| formula | space group | system | expt. | functional | remark | result |
|---|---|---|---|---|---|---|
| Mg2AuAlTe4 | I-42m | - | - | HSE06 hybrid DFT | - | calculated band gap 2.04 eV |
| LaZn3 | Pmmn | - | - | rev-vdW-DF2 | - | density of states within about 0.2 eV of the Fermi level 0.731 states/eV per atom |
| ordered Sn0.5Si0.5O2 | P63 | - | - | MACE-MPA-0+D3(BJ) (machine-learned potential) | - | volume 19.0 Å³/atom |
| ordered In0.5Ga0.5As | P3m1 | - | In0.5Ga0.5As (alloy, F-43m): thermal conductivity 0.05 W/(cm K) (polycrystal, lattice part, minimum of the alloy series) | DFT (PBEsol) | - | lowest optical phonon at the zone centre (negative if imaginary) 43.46 cm⁻¹; mean lattice thermal conductivity at 300 K 14.73 W/(m K); lattice thermal conductivity across the c axis at 300 K 15.10 W/(m K); lattice thermal conductivity along the c axis at 300 K 13.98 W/(m K); mean lattice thermal conductivity at 300 K with a single isotope of each element 14.82 W/(m K) |
| SrFeOsO6 | P312 | - | - | rMGGAC | doubtful | magnetic moment 0.00 μB/atom |
| cubic TiC | - | -0.75% [001] uniaxial strain | - | AM05 | - | density of states within about 0.2 eV of the Fermi level 0.149 states/eV per atom; Drude plasma energy (mean over directions) 3.596 eV; Drude plasma energy (in the basal plane) 3.606 eV; Drude plasma energy (along c) 3.576 eV; resistivity times mean free path, ρλ (mean over directions) 23.43 10⁻¹⁶ Ω m²; resistivity times mean free path, ρλ (in the basal plane) 23.02 10⁻¹⁶ Ω m² |
| Co2Sn3 | P-3m1 | - | - | DFT-LDA | - | density of states within about 0.2 eV of the Fermi level 0.506 states/eV per atom; shear modulus (Hill average) 41.52 GPa; Young's modulus (Hill average) 112.0 GPa; elastic constant C11 163.5 GPa; elastic constant C12 97.80 GPa; elastic constant C13 97.24 GPa |
| NbWGe2Si2 | Cmmm | - | - | r2SCAN meta-GGA | - | density 8.948 g/cm³; mean distance to the nearest neighbour 2.669 Å; lattice constant a 4.675 Å; lattice constant b 8.149 Å; lattice constant c 4.659 Å; mean distance from the Nb site to its 10 nearest neighbours 2.703 Å |
| BeMgSe2 | I-42d | - | - | PET-OMAD-S (machine-learned potential) | - | elastic constant C44 36.68 GPa; Poisson's ratio (Hill average) 0.305; longitudinal speed of sound in a polycrystal 4.985 km/s; transverse speed of sound in a polycrystal 2.639 km/s; elastic Debye temperature 318.2 K |
| CdHgS2 | P3m1 | 3 + 3 superlattice | - | WC | doubtful: the gap is so narrow that the bands may be crossed or inverted | calculated band gap 0.03 eV |
| BAl4Sb5 | Cm | - | - | HSE06 hybrid DFT | - | lowest optical phonon at the zone centre (negative if imaginary) 61.97 cm⁻¹ |
| InSbGeTe4 | R3m | - | - | HSE06 hybrid DFT | - | calculated smallest direct gap 1.003 eV |